{"compound": "CaCu4In", "space_group": "F-43m", "method": "r2SCAN, from the optical spectrum", "plasma energy of the free electrons [eV]": 5.07}
{"compound": "Bi4InSe7", "space_group": "P-3m1", "method": "r2SCAN+rVV10, from the optical spectrum", "plasma energy of the free electrons [eV]": 1.57}
{"compound": "orthorhombic Ga2Rb3As2", "space_group": "Immm", "method": "r2SCAN, from the optical spectrum", "plasma energy of the free electrons [eV]": 1.57}
{"compound": "orthorhombic NiTa2B2", "space_group": "Immm", "method": "r2SCAN, from the optical spectrum", "plasma energy of the free electrons [eV]": 4.59}
{"compound": "AlMnCu2 Heusler alloy", "method": "r2SCAN, from the optical spectrum", "plasma energy of the free electrons [eV]": 7.26}
{"compound": "Y3Pd2Si3", "space_group": "Cmcm", "method": "r2SCAN, from the optical spectrum", "plasma energy of the free electrons [eV]": 2.58}
{"compound": "Co3Al2Si", "space_group": "P-3m1", "method": "r2SCAN, from the optical spectrum", "plasma energy of the free electrons [eV]": 5.49}
{"compound": "orthorhombic Hf2MgN3", "space_group": "Pnma", "method": "r2SCAN, from the optical spectrum", "plasma energy of the free electrons [eV]": 5.03}
{"compound": "tetragonal ScNdGe", "space_group": "I4/mmm", "method": "r2SCAN, from the optical spectrum", "plasma energy of the free electrons [eV]": 2.18}
{"compound": "orthorhombic Ga3CuSc2", "space_group": "Pmm2", "method": "r2SCAN, from the optical spectrum", "plasma energy of the free electrons [eV]": 4.55}
{"compound": "YCoAl2", "space_group": "Cmcm", "method": "r2SCAN, from the optical spectrum", "plasma energy of the free electrons [eV]": 3.67}
{"compound": "tetragonal ZrS", "space_group": "P4/nmm", "system": "wavelength: 930, thickness: 10", "method": "r2SCAN, from the optical spectrum", "plasma energy of the free electrons [eV]": 5.85}
{"compound": "tetragonal Mo5Si3", "method": "r2SCAN+rVV10, from the optical spectrum", "plasma energy of the free electrons [eV]": 3.44}
{"compound": "tetragonal Hg2Sr3", "space_group": "P4/mbm", "method": "r2SCAN, from the optical spectrum", "plasma energy of the free electrons [eV]": 2.96}
{"compound": "monoclinic UFeGe", "space_group": "P21/m", "method": "r2SCAN, from the optical spectrum", "plasma energy of the free electrons [eV]": 1.17}
{"compound": "orthorhombic Al3Sc7", "space_group": "Immm", "method": "r2SCAN, from the optical spectrum", "plasma energy of the free electrons [eV]": 2.18}